Computed values

Formula  Case  Theory  Remark  Result
unsupported 5-cation-layer ZrO₂ (111) slab cleaved from the monoclinic P21/c phase  after adsorption of 3 NH₃ per 49 Å² on each of the two surfaces  r2SCAN on r2SCAN+rVV10 geometries  not checked against measurements; sensitive to the arrangement of H  magnitude of the vacuum-level step across the film 0.00 eV
amorphous In-Ga-Zn oxide (In:Ga:Zn = 2:2:1)  O atom (bonded to 3 Ga at 1.86 to 1.96 Å), defect-free, quenched sample 5  LAK on r2SCAN geometries  such values missed their lab check; a learned potential made the glass  ¹⁷O QCC (C_Q) -2.68 MHz
amorphous InGaZnO₄ with a low mass density of 5.53 g cm⁻³  Zn atom (bonded to 4 O; 3.71 Å from the defect) at interstitial H (charge +1; as a hydroxyl; nearest metals Ga at 2.4 Å, Ga at 2.6 Å, Zn at 2.6 Å, Zn at 2.9 Å and Ga at 3.0 Å)  HSE06 on r2SCAN geometries  such values missed their lab check; a learned potential made the glass; the sign means little, as η is near 1  electric quadrupole interaction constant C_Q(⁶⁷Zn) -35.9 MHz
Ga₂O₃ in the amorphous phase  O atom (neighbours Ga at 1.86 Å (which has 3 O), Ga at 1.89 Å (4 O), Ga at 2.05 Å (5 O); 1.7 Å from the defect) at an O vacancy (charge +1; the missing O was bonded to 3 Ga; nearest metals Ga at 1.7 Å, Ga at 1.7 Å, Ga at 1.8 Å, Ga at 3.7 Å and Ga at 3.7 Å)  HSE06 on r2SCAN geometries  a learned potential made the glass; this form is never the stable one in HSE06  site-projected s spin magnetisation (PAW sphere) 0.009 electrons; on-site p spin magnetisation within the PAW radius 0.073 electrons